Compound	Space group	Method	Enthalpy of formation [eV atom⁻¹]
PuRbTeCl₂	Cmcm	r2SCAN+rVV10	-2.03
Ba2SrSnN	P4/mmm	r2SCAN+rVV10	-0.75